Relaxed structures from a DFT study of Cu(Me-amd) adsorbed on Al-terminated θ-CuAl2(001) precovered with 6.8 CH3 per nm²

They can include metastable forms and reference structures, such as a clean host or a free molecule. Learned potentials proposed many of the starting structures, and made any amorphous part.

A slab (Al64C14Cu25H39N2), relaxed in rev-vdW-DF2 with the first 48 atoms held:
144
Lattice="12.0884 0 0 0 12.0884 0 0 0 25" pbc="T T F"
Al 3.979 0.957 6
Al 10.023 0.957 6
Al 0.957 2.065 6
Al 7.001 2.065 6
Al 5.088 3.979 6
Al 11.132 3.979 6
Al 2.065 5.088 6
Al 8.11 5.088 6
Al 3.979 7.001 6
Al 10.023 7.001 6
Al 0.957 8.11 6
Al 7.001 8.11 6
Al 5.088 10.023 6
Al 11.132 10.023 6
Al 2.065 11.132 6
Al 8.11 11.132 6
Cu 0 0 7.218
Cu 6.044 0 7.218
Cu 3.022 3.022 7.218
Cu 9.066 3.022 7.218
Cu 0 6.044 7.218
Cu 6.044 6.044 7.218
Cu 3.022 9.066 7.218
Cu 9.066 9.066 7.218
Al 2.065 0.957 8.435
Al 8.11 0.957 8.435
Al 5.088 2.065 8.435
Al 11.132 2.065 8.435
Al 0.957 3.979 8.435
Al 7.001 3.979 8.435
Al 3.979 5.088 8.435
Al 10.023 5.088 8.435
Al 2.065 7.001 8.435
Al 8.11 7.001 8.435
Al 5.088 8.11 8.435
Al 11.132 8.11 8.435
Al 0.957 10.023 8.435
Al 7.001 10.023 8.435
Al 3.979 11.132 8.435
Al 10.023 11.132 8.435
Cu 0 0 9.653
Cu 6.044 0 9.653
Cu 3.022 3.022 9.653
Cu 9.066 3.022 9.653
Cu 0 6.044 9.653
Cu 6.044 6.044 9.653
Cu 3.022 9.066 9.653
Cu 9.066 9.066 9.653
Al 0.9 2.103 10.72
Al 5.143 3.98 10.74
Al 3.933 0.89 10.795
Al 7.028 2.045 10.803
Al 11.052 4.064 10.804
Al 2.056 5.085 10.839
Al 10.02 6.987 10.797
Al 7.027 8.077 10.793
Al 0.914 8.151 10.844
Al 5.088 10.019 10.766
Al 2.034 11.12 10.809
Al 8.142 11.141 10.841
Al 10.016 0.968 10.896
Al 8.112 5.119 10.923
Al 4.016 7.037 10.867
Al 11.158 10.023 10.889
Cu 2.893 2.958 12.095
Cu 6.08 6.12 12.149
Cu 9.077 9.006 12.098
Cu 6.045 12.076 12.1
Cu 0.053 0.093 12.185
Cu 8.998 3.066 12.17
Cu 12.056 6.002 12.153
Cu 3.034 9.149 12.17
Al 5.202 2.233 12.864
Al 11.291 2.441 12.911
Al 2.143 6.942 12.942
Al 6.828 9.775 12.898
Al 4.047 5.061 13.071
Al 9.992 11.143 13.058
Al 10.708 7.668 13.416
Al 7.679 1.379 13.485
Al 7.06 4.244 13.503
Al 10.027 4.962 13.546
Al 1.438 10.571 13.464
Al 4.426 10.804 13.531
Al 7.957 7.154 13.556
Al 4.857 7.895 13.6
Al 1.177 4.367 13.724
Al 1.531 1.49 13.76
Cu 3.499 2.989 14.396
C 9.72 11.133 15.021
H 11.342 1.094 15.329
C 11.197 7.834 15.336
H 8.833 10.538 15.279
C 1.339 10.222 15.42
H 10.601 10.61 15.416
H 9.648 0.012 15.52
C 7.475 1.147 15.46
C 10.188 4.326 15.461
C 6.992 4.547 15.482
C 4.396 7.6 15.537
C 7.787 7.699 15.498
H 0.189 7.941 15.485
C 4.51 11.168 15.494
H 9.508 3.47 15.587
H 7.815 8.793 15.614
H 4.123 0.083 15.725
H 7.446 0.087 15.735
N 1.27 1.464 15.683
H 6.507 1.588 15.737
H 11.195 4.002 15.742
C 1.373 4.924 15.66
H 5.987 4.943 15.7
H 3.315 7.721 15.708
H 1.874 9.297 15.679
H 10.891 6.893 15.815
H 0.321 10.149 15.815
H 5.565 11.131 15.802
H 2.403 5.226 15.897
H 7.721 5.253 15.886
H 0.714 5.782 15.855
H 4.667 6.589 15.88
H 10.68 8.652 15.855
H 1.846 11.056 15.924
H 8.264 1.639 16.049
H 7.118 3.598 16.016
H 6.87 7.334 15.971
H 8.641 7.29 16.06
H 3.952 10.425 16.077
C 12.029 1.119 16.183
N 3.325 2.397 16.207
H 9.877 5.104 16.176
H 4.922 8.327 16.175
H 1.092 4.114 16.349
C 2.218 1.778 16.591
H 11.989 0.128 16.662
H 5.128 3.303 16.75
H 11.647 1.876 16.888
C 4.338 2.706 17.212
H 4.805 1.796 17.629
C 2.014 1.439 18.044
H 3.918 3.294 18.046
H 1.22 0.702 18.192
H 2.942 1.037 18.472
H 1.757 2.344 18.619

A slab (Al64C14Cu25H39N2), relaxed in rev-vdW-DF2 with the first 48 atoms held:
144
Lattice="12.0884 0 0 0 12.0884 0 0 0 25" pbc="T T F"
Al 3.979 0.957 6
Al 10.023 0.957 6
Al 0.957 2.065 6
Al 7.001 2.065 6
Al 5.088 3.979 6
Al 11.132 3.979 6
Al 2.065 5.088 6
Al 8.11 5.088 6
Al 3.979 7.001 6
Al 10.023 7.001 6
Al 0.957 8.11 6
Al 7.001 8.11 6
Al 5.088 10.023 6
Al 11.132 10.023 6
Al 2.065 11.132 6
Al 8.11 11.132 6
Cu 0 0 7.218
Cu 6.044 0 7.218
Cu 3.022 3.022 7.218
Cu 9.066 3.022 7.218
Cu 0 6.044 7.218
Cu 6.044 6.044 7.218
Cu 3.022 9.066 7.218
Cu 9.066 9.066 7.218
Al 2.065 0.957 8.435
Al 8.11 0.957 8.435
Al 5.088 2.065 8.435
Al 11.132 2.065 8.435
Al 0.957 3.979 8.435
Al 7.001 3.979 8.435
Al 3.979 5.088 8.435
Al 10.023 5.088 8.435
Al 2.065 7.001 8.435
Al 8.11 7.001 8.435
Al 5.088 8.11 8.435
Al 11.132 8.11 8.435
Al 0.957 10.023 8.435
Al 7.001 10.023 8.435
Al 3.979 11.132 8.435
Al 10.023 11.132 8.435
Cu 0 0 9.653
Cu 6.044 0 9.653
Cu 3.022 3.022 9.653
Cu 9.066 3.022 9.653
Cu 0 6.044 9.653
Cu 6.044 6.044 9.653
Cu 3.022 9.066 9.653
Cu 9.066 9.066 9.653
Al 11.174 3.891 10.732
Al 0.951 8.168 10.7
Al 3.955 0.931 10.778
Al 7.017 2.076 10.841
Al 5.137 3.921 10.789
Al 8.119 5.093 10.85
Al 3.95 6.96 10.777
Al 9.978 6.98 10.809
Al 7.006 8.119 10.849
Al 5.131 9.995 10.803
Al 11.102 10.048 10.813
Al 2.026 11.102 10.827
Al 8.111 11.149 10.837
Al 10.015 0.944 10.853
Al 1.032 1.978 10.87
Al 2.013 5 10.866
Cu 5.998 0.036 12.085
Cu 12.01 5.871 12.091
Cu 6.036 6.054 12.09
Cu 3.109 9.004 12.107
Cu 9.097 9.094 12.122
Cu 3.032 2.892 12.203
Cu 9.139 3.08 12.18
Cu 12.083 11.984 12.201
Al 11.407 2.172 12.939
Al 3.888 5.051 12.898
Al 11.409 8.195 12.857
Al 3.751 11.221 12.879
Al 8.171 0.87 13.013
Al 2.04 6.986 12.996
Al 6.949 3.899 13.066
Al 8.157 6.95 13.09
Al 6.931 9.963 13.06
Al 1.276 10.024 13.549
Al 1.82 0.998 13.609
Al 4.614 1.512 13.608
Al 4.655 7.545 13.581
Al 10.531 10.58 13.606
Al 1.305 4.069 13.695
Al 10.572 4.539 13.746
Cu 0.083 6.454 14.376
C 8.521 0.577 14.946
C 6.37 3.961 14.978
C 8.504 6.992 15.049
C 6.294 10.063 14.956
H 5.276 4.043 15.086
H 5.234 9.799 15.075
H 9.545 0.832 15.248
H 6.376 11.125 15.222
H 9.013 2.951 15.293
H 9.528 7.333 15.258
H 8.301 11.658 15.303
H 6.789 4.904 15.362
H 7.815 7.756 15.441
C 1.193 1.111 15.527
H 7.832 1.26 15.468
C 1.874 9.992 15.471
C 4.77 1.323 15.601
H 6.707 3.141 15.622
C 1.963 4.229 15.603
H 8.328 6.058 15.594
C 4.74 7.348 15.574
H 2.271 8.979 15.642
C 10.411 10.283 15.588
H 0.631 0.19 15.734
H 0.519 1.96 15.71
H 2.802 3.532 15.749
N 10.367 4.47 15.67
H 6.87 9.477 15.686
H 2.682 10.705 15.693
H 2.311 5.245 15.844
H 4.29 6.379 15.841
H 11.069 9.442 15.847
H 4.221 0.419 15.906
H 5.815 1.191 15.916
H 5.776 7.346 15.94
H 9.386 9.996 15.867
H 4.192 8.137 16.111
H 2.024 1.178 16.245
H 4.356 2.175 16.159
C 9.508 3.399 16.158
N 11.709 6.282 16.212
H 1.062 10.176 16.189
H 10.704 11.155 16.192
H 1.172 3.962 16.32
C 10.927 5.285 16.591
H 10.077 2.602 16.67
H 0.783 7.947 16.69
H 8.72 3.76 16.839
C 0.224 7.163 17.208
H 11.559 7.656 17.844
H 0.938 6.623 17.855
C 10.632 5.032 18.046
H 10.762 3.969 18.291
H 9.585 5.291 18.272
H 11.277 5.617 18.706

A slab (Al64C14Cu25H39N2), relaxed in rev-vdW-DF2 with the first 48 atoms held:
144
Lattice="12.0884 0 0 0 12.0884 0 0 0 25" pbc="T T F"
Al 3.979 0.957 6
Al 10.023 0.957 6
Al 0.957 2.065 6
Al 7.001 2.065 6
Al 5.088 3.979 6
Al 11.132 3.979 6
Al 2.065 5.088 6
Al 8.11 5.088 6
Al 3.979 7.001 6
Al 10.023 7.001 6
Al 0.957 8.11 6
Al 7.001 8.11 6
Al 5.088 10.023 6
Al 11.132 10.023 6
Al 2.065 11.132 6
Al 8.11 11.132 6
Cu 0 0 7.218
Cu 6.044 0 7.218
Cu 3.022 3.022 7.218
Cu 9.066 3.022 7.218
Cu 0 6.044 7.218
Cu 6.044 6.044 7.218
Cu 3.022 9.066 7.218
Cu 9.066 9.066 7.218
Al 2.065 0.957 8.435
Al 8.11 0.957 8.435
Al 5.088 2.065 8.435
Al 11.132 2.065 8.435
Al 0.957 3.979 8.435
Al 7.001 3.979 8.435
Al 3.979 5.088 8.435
Al 10.023 5.088 8.435
Al 2.065 7.001 8.435
Al 8.11 7.001 8.435
Al 5.088 8.11 8.435
Al 11.132 8.11 8.435
Al 0.957 10.023 8.435
Al 7.001 10.023 8.435
Al 3.979 11.132 8.435
Al 10.023 11.132 8.435
Cu 0 0 9.653
Cu 6.044 0 9.653
Cu 3.022 3.022 9.653
Cu 9.066 3.022 9.653
Cu 0 6.044 9.653
Cu 6.044 6.044 9.653
Cu 3.022 9.066 9.653
Cu 9.066 9.066 9.653
Al 0.895 8.124 10.749
Al 2.057 11.171 10.742
Al 10.033 0.935 10.772
Al 4.021 0.973 10.828
Al 11.181 3.923 10.753
Al 2.102 5.117 10.835
Al 8.107 5.136 10.782
Al 3.999 7.004 10.778
Al 8.073 11.078 10.821
Al 0.992 2.021 10.856
Al 6.939 2.111 10.854
Al 10.023 7.052 10.873
Al 5.128 9.981 10.851
Al 11.035 10.064 10.86
Al 5.047 4 10.959
Al 6.998 8.062 11
Cu 9.104 3.002 12.033
Cu 2.966 9.021 12.024
Cu 0.011 6.09 12.137
Cu 6.037 12.041 12.142
Cu 12.046 0.045 12.173
Cu 3.038 2.985 12.181
Cu 5.962 6.021 12.191
Cu 9.012 9.046 12.263
Al 8.358 0.828 12.892
Al 0.797 3.852 12.935
Al 9.896 5.179 12.915
Al 0.665 9.802 12.906
Al 3.65 11.219 12.967
Al 7.186 4.09 13.221
Al 4.45 7.604 13.434
Al 4.669 1.592 13.521
Al 10.923 2.042 13.545
Al 3.958 4.89 13.533
Al 7.936 7.006 13.541
Al 1.745 1.179 13.583
Al 10.852 7.836 13.585
Al 7.47 10.511 13.595
Al 10.284 10.996 13.629
Al 1.752 6.887 13.713
Cu 2.534 9.248 14.335
H 7.693 2.42 15.107
C 7.381 3.474 15.104
C 4.982 8.364 15.204
H 6.062 8.523 15.229
H 0.634 4.78 15.251
C 5.044 1.326 15.466
C 10.541 2.37 15.491
H 8.213 4.054 15.526
C 4.044 4.705 15.532
C 7.628 6.765 15.515
H 4.53 9.335 15.465
H 6.119 1.204 15.64
C 1.649 1.267 15.584
H 10.364 3.456 15.588
N 1.392 6.702 15.619
C 10.602 7.783 15.567
C 7.272 10.646 15.582
C 10.724 10.976 15.585
H 6.67 6.253 15.685
H 4.56 0.379 15.751
H 6.52 3.576 15.768
H 9.668 8.284 15.843
H 11.734 10.581 15.771
H 9.648 1.86 15.877
H 1.467 2.289 15.949
H 3.433 3.857 15.874
H 5.062 4.573 15.916
H 8.431 6.117 15.894
H 6.225 10.769 15.885
H 7.827 11.541 15.906
H 0.843 0.618 15.953
H 2.594 0.921 16.02
H 3.64 5.625 15.978
H 10.563 6.758 15.958
H 4.725 7.647 16
H 11.428 8.328 16.04
H 10.685 12.009 15.956
H 4.668 2.121 16.122
H 11.392 2.113 16.133
C 0.861 5.433 16.111
H 7.637 7.679 16.123
H 7.693 9.783 16.118
N 2.041 8.869 16.151
H 10.011 10.381 16.169
C 1.63 7.669 16.535
H 2.608 10.826 16.613
H 1.58 4.889 16.745
H 12.009 5.553 16.672
C 2.31 9.913 17.141
H 1.418 10.162 17.74
H 3.134 9.639 17.823
C 1.405 7.347 17.989
H 0.338 7.143 18.17
H 1.961 6.441 18.269
H 1.715 8.159 18.65

A slab (Al64C14Cu25H39N2), relaxed in rev-vdW-DF2 with the first 48 atoms held:
144
Lattice="12.0884 0 0 0 12.0884 0 0 0 25" pbc="T T F"
Al 3.979 0.957 6
Al 10.023 0.957 6
Al 0.957 2.065 6
Al 7.001 2.065 6
Al 5.088 3.979 6
Al 11.132 3.979 6
Al 2.065 5.088 6
Al 8.11 5.088 6
Al 3.979 7.001 6
Al 10.023 7.001 6
Al 0.957 8.11 6
Al 7.001 8.11 6
Al 5.088 10.023 6
Al 11.132 10.023 6
Al 2.065 11.132 6
Al 8.11 11.132 6
Cu 0 0 7.218
Cu 6.044 0 7.218
Cu 3.022 3.022 7.218
Cu 9.066 3.022 7.218
Cu 0 6.044 7.218
Cu 6.044 6.044 7.218
Cu 3.022 9.066 7.218
Cu 9.066 9.066 7.218
Al 2.065 0.957 8.435
Al 8.11 0.957 8.435
Al 5.088 2.065 8.435
Al 11.132 2.065 8.435
Al 0.957 3.979 8.435
Al 7.001 3.979 8.435
Al 3.979 5.088 8.435
Al 10.023 5.088 8.435
Al 2.065 7.001 8.435
Al 8.11 7.001 8.435
Al 5.088 8.11 8.435
Al 11.132 8.11 8.435
Al 0.957 10.023 8.435
Al 7.001 10.023 8.435
Al 3.979 11.132 8.435
Al 10.023 11.132 8.435
Cu 0 0 9.653
Cu 6.044 0 9.653
Cu 3.022 3.022 9.653
Cu 9.066 3.022 9.653
Cu 0 6.044 9.653
Cu 6.044 6.044 9.653
Cu 3.022 9.066 9.653
Cu 9.066 9.066 9.653
Al 8.144 5.104 10.558
Al 1.008 2.03 10.777
Al 6.936 2.125 10.772
Al 5.072 4.007 10.847
Al 11.169 3.97 10.771
Al 2.108 5.109 10.85
Al 3.995 6.988 10.83
Al 10.08 7.06 10.837
Al 5.114 9.999 10.767
Al 11.208 10.009 10.838
Al 2.102 11.167 10.787
Al 8.133 11.181 10.784
Al 4.022 0.952 10.905
Al 10.085 1.061 10.883
Al 0.954 8.122 10.871
Al 7.068 8.073 10.924
Cu 0.075 0.061 12.131
Cu 3.109 2.955 12.149
Cu 3.036 9.119 12.095
Cu 9.138 9.138 12.102
Cu 9.154 3.214 12.246
Cu 6.157 5.929 12.225
Cu 12.06 6.046 12.163
Cu 6.022 11.993 12.159
Al 0.877 3.708 12.865
Al 8.611 5.737 12.945
Al 5.204 8.265 12.935
Al 8.114 1.01 12.954
Al 10.007 11.255 12.958
Al 2.098 7.042 13.095
Al 1.366 10.434 13.374
Al 1.994 1.13 13.511
Al 4.529 4.491 13.51
Cu 7.496 7.835 13.538
Al 7.35 10.327 13.528
Al 5.001 1.726 13.564
Al 10.968 1.809 13.584
Al 10.398 7.586 13.603
Al 4.188 10.884 13.555
Al 7.109 3.566 13.73
Al 10.797 4.67 13.949
C 1.949 6.906 15.057
H 1.033 7.473 15.269
C 0.797 10.258 15.267
C 4.192 4.814 15.448
H 1.788 5.883 15.412
H 11.794 10.187 15.357
N 7.559 10.341 15.433
H 7.691 0.333 15.491
C 10.598 1.389 15.516
C 1.843 1.475 15.486
N 7.256 8.049 15.5
C 10.461 8.026 15.549
C 4.178 10.311 15.498
C 5.01 1.502 15.566
H 6.63 6.071 15.559
H 2.774 7.363 15.62
H 3.921 9.241 15.556
H 9.53 1.502 15.731
H 2.079 2.526 15.712
C 7.658 3.679 15.669
H 4.234 5.877 15.71
H 10.037 9.033 15.687
H 10.885 0.353 15.756
H 3.215 4.418 15.757
H 1.253 9.419 15.804
H 1.106 11.186 15.768
H 4.741 0.506 15.93
H 0.842 1.261 15.869
H 6.026 1.727 15.917
H 8.433 4.434 15.852
C 11.204 4.687 15.909
H 2.555 0.847 16.038
H 4.335 2.229 16.031
H 8.078 2.71 15.977
H 4.96 4.29 16.029
H 11.44 7.992 16.038
H 5.153 10.454 15.979
H 0.022 4.09 16.094
H 9.798 7.309 16.055
C 7.414 9.192 16.137
H 3.42 10.862 16.076
H 11.139 2.062 16.194
H 11.403 5.713 16.245
C 7.715 11.577 16.192
H 6.814 3.893 16.339
C 6.948 6.847 16.26
H 10.395 4.27 16.525
H 8.679 11.623 16.724
H 7.828 6.461 16.807
H 6.899 11.735 16.916
H 6.129 7.002 16.983
C 7.437 9.255 17.643
H 6.488 9.661 18.03
H 8.241 9.919 17.989
H 7.596 8.269 18.089

A slab (Al64C14Cu25H39N2), relaxed in rev-vdW-DF2 with the first 48 atoms held:
144
Lattice="12.0884 0 0 0 12.0884 0 0 0 25" pbc="T T F"
Al 3.979 0.957 6
Al 10.023 0.957 6
Al 0.957 2.065 6
Al 7.001 2.065 6
Al 5.088 3.979 6
Al 11.132 3.979 6
Al 2.065 5.088 6
Al 8.11 5.088 6
Al 3.979 7.001 6
Al 10.023 7.001 6
Al 0.957 8.11 6
Al 7.001 8.11 6
Al 5.088 10.023 6
Al 11.132 10.023 6
Al 2.065 11.132 6
Al 8.11 11.132 6
Cu 0 0 7.218
Cu 6.044 0 7.218
Cu 3.022 3.022 7.218
Cu 9.066 3.022 7.218
Cu 0 6.044 7.218
Cu 6.044 6.044 7.218
Cu 3.022 9.066 7.218
Cu 9.066 9.066 7.218
Al 2.065 0.957 8.435
Al 8.11 0.957 8.435
Al 5.088 2.065 8.435
Al 11.132 2.065 8.435
Al 0.957 3.979 8.435
Al 7.001 3.979 8.435
Al 3.979 5.088 8.435
Al 10.023 5.088 8.435
Al 2.065 7.001 8.435
Al 8.11 7.001 8.435
Al 5.088 8.11 8.435
Al 11.132 8.11 8.435
Al 0.957 10.023 8.435
Al 7.001 10.023 8.435
Al 3.979 11.132 8.435
Al 10.023 11.132 8.435
Cu 0 0 9.653
Cu 6.044 0 9.653
Cu 3.022 3.022 9.653
Cu 9.066 3.022 9.653
Cu 0 6.044 9.653
Cu 6.044 6.044 9.653
Cu 3.022 9.066 9.653
Cu 9.066 9.066 9.653
Al 0.859 2.12 10.735
Al 3.953 0.888 10.794
Al 9.985 0.929 10.813
Al 6.997 2.056 10.829
Al 5.125 4 10.755
Al 2.114 5.179 10.76
Al 9.993 6.983 10.786
Al 6.997 8.105 10.781
Al 5.06 10.04 10.788
Al 2.046 11.115 10.839
Al 8.113 11.134 10.827
Al 11.008 4.092 10.888
Al 8.089 5.118 10.915
Al 4.015 7.079 10.919
Al 11.179 9.985 10.887
Al 0.961 8.116 10.996
Cu 2.915 2.903 12.008
Cu 6.043 0.036 12.112
Cu 6.076 6.148 12.143
Cu 12.032 6.089 12.123
Cu 9.043 9.016 12.075
Cu 0.04 0.065 12.18
Cu 8.926 3.075 12.189
Cu 2.998 9.083 12.22
Al 11.072 2.234 12.935
Al 6.827 9.817 12.911
Al 5.09 2.296 12.957
Al 0.964 4.089 13.042
Al 3.941 5.186 12.976
Al 9.947 11.159 13.016
Al 10.718 7.76 13.384
Al 1.301 10.436 13.421
Al 7.021 4.283 13.517
Al 10.058 4.984 13.519
Al 1.897 6.996 13.489
Al 7.96 7.157 13.534
Al 4.372 10.825 13.458
Al 7.556 1.464 13.566
Al 4.879 7.936 13.593
Al 1.421 1.528 13.797
Cu 3.179 3.27 14.309
C 9.575 11.199 14.964
H 8.643 10.656 15.182
C 10.981 8.038 15.333
H 9.523 0.09 15.443
H 11.49 0.51 15.365
C 10.423 4.433 15.437
C 1.277 10.377 15.41
H 10.399 10.635 15.424
C 4.352 11.438 15.357
H 3.843 0.319 15.485
C 6.935 4.564 15.499
C 1.682 6.599 15.451
C 7.829 7.589 15.499
C 7.401 1.268 15.554
H 9.877 3.499 15.65
H 11.489 4.259 15.65
H 0.8 5.953 15.575
C 4.573 7.932 15.575
H 11.951 8.464 15.585
N 1.124 1.611 15.713
H 6.173 5.333 15.687
H 7.945 8.668 15.68
H 10.191 8.675 15.742
H 5.402 11.573 15.652
H 2.567 6.027 15.759
H 10.919 7.058 15.823
H 3.57 8.311 15.805
H 1.807 9.491 15.784
H 0.266 10.383 15.831
H 1.803 11.264 15.784
H 7.428 0.22 15.872
H 6.424 1.677 15.851
H 6.885 7.269 15.945
H 6.613 3.635 15.983
H 7.866 4.89 15.976
H 4.672 6.944 16.05
H 8.638 7.071 16.034
H 5.302 8.614 16.036
H 3.894 10.703 16.03
H 8.183 1.818 16.101
H 10.059 5.194 16.145
H 1.569 7.449 16.136
C 11.961 1.037 16.198
N 2.903 3.021 16.175
H 11.261 1.816 16.547
C 1.883 2.291 16.6
H 4.513 4.285 16.581
H 0.015 0.302 17.007
C 3.753 3.725 17.134
H 3.183 4.448 17.74
H 4.282 3.031 17.809
C 1.523 2.208 18.06
H 0.54 2.674 18.234
H 1.442 1.159 18.377
H 2.255 2.707 18.698

A slab (Al64C10Cu24H30), relaxed in rev-vdW-DF2 with the first 48 atoms held:
128
Lattice="12.0884 0 0 0 12.0884 0 0 0 25" pbc="T T F"
Al 3.979 0.957 6
Al 10.023 0.957 6
Al 0.957 2.065 6
Al 7.001 2.065 6
Al 5.088 3.979 6
Al 11.132 3.979 6
Al 2.065 5.088 6
Al 8.11 5.088 6
Al 3.979 7.001 6
Al 10.023 7.001 6
Al 0.957 8.11 6
Al 7.001 8.11 6
Al 5.088 10.023 6
Al 11.132 10.023 6
Al 2.065 11.132 6
Al 8.11 11.132 6
Cu 0 0 7.218
Cu 6.044 0 7.218
Cu 3.022 3.022 7.218
Cu 9.066 3.022 7.218
Cu 0 6.044 7.218
Cu 6.044 6.044 7.218
Cu 3.022 9.066 7.218
Cu 9.066 9.066 7.218
Al 2.065 0.957 8.435
Al 8.11 0.957 8.435
Al 5.088 2.065 8.435
Al 11.132 2.065 8.435
Al 0.957 3.979 8.435
Al 7.001 3.979 8.435
Al 3.979 5.088 8.435
Al 10.023 5.088 8.435
Al 2.065 7.001 8.435
Al 8.11 7.001 8.435
Al 5.088 8.11 8.435
Al 11.132 8.11 8.435
Al 0.957 10.023 8.435
Al 7.001 10.023 8.435
Al 3.979 11.132 8.435
Al 10.023 11.132 8.435
Cu 0 0 9.653
Cu 6.044 0 9.653
Cu 3.022 3.022 9.653
Cu 9.066 3.022 9.653
Cu 0 6.044 9.653
Cu 6.044 6.044 9.653
Cu 3.022 9.066 9.653
Cu 9.066 9.066 9.653
Al 11.177 3.931 10.722
Al 0.909 8.192 10.71
Al 3.963 0.966 10.782
Al 6.982 2.096 10.824
Al 5.117 3.952 10.832
Al 8.074 5.08 10.819
Al 4.004 6.996 10.83
Al 9.973 6.983 10.804
Al 5.147 9.998 10.841
Al 11.091 10.081 10.849
Al 2.023 11.12 10.825
Al 10.013 0.958 10.903
Al 1 2.007 10.876
Al 2.058 5.042 10.86
Al 8.116 11.167 10.873
Al 7.046 8.094 10.953
Cu 6.013 0.07 12.1
Cu 9.035 3.042 12.088
Cu 0.01 5.992 12.065
Cu 3.065 9.056 12.115
Cu 9.092 9.087 12.143
Cu 2.994 2.966 12.196
Cu 6.079 6.08 12.19
Cu 12.086 12.06 12.217
Al 11.382 8.162 12.945
Al 3.729 11.286 12.904
Al 11.319 2.352 12.965
Al 3.913 5.068 12.999
Al 10.022 5.164 12.997
Al 2.028 6.985 12.959
Al 6.964 10.034 13.118
Al 8 1.066 13.186
Al 4.633 1.626 13.539
Al 7.447 4.426 13.482
Al 8.171 7.165 13.515
Al 1.778 1.135 13.623
Al 1.096 4.23 13.602
Al 4.618 7.641 13.596
Al 1.228 10.072 13.584
Al 10.517 10.615 13.581
C 6.409 10.161 15.028
H 9.696 1.067 15.148
C 8.603 1.171 15.078
H 5.355 10.472 15.112
H 8.363 2.195 15.399
C 7.043 4.337 15.428
H 7.013 10.984 15.441
C 4.871 1.687 15.517
C 1.239 4.772 15.529
C 8.399 7.457 15.484
C 1.659 9.963 15.538
C 1.467 1.321 15.593
C 4.514 7.615 15.591
C 10.322 10.62 15.565
H 6.3 5.114 15.667
H 1.032 5.848 15.653
H 8.62 8.502 15.73
H 6.566 9.277 15.651
H 8.147 0.474 15.793
H 0.392 1.329 15.834
H 5.904 1.469 15.818
H 6.649 3.378 15.775
H 9.265 6.847 15.792
H 1.624 8.896 15.821
H 2.664 10.339 15.785
H 4.23 0.901 15.944
H 3.753 6.878 15.89
H 10.749 9.68 15.947
H 9.273 10.671 15.885
H 1.911 2.24 15.997
H 4.564 2.647 15.957
H 2.232 4.571 15.963
H 7.96 4.557 15.995
H 5.469 7.317 16.046
H 4.225 8.589 16.007
H 10.865 11.456 16.03
H 1.925 0.471 16.118
H 0.493 4.217 16.12
H 7.542 7.129 16.089
H 0.93 10.499 16.16
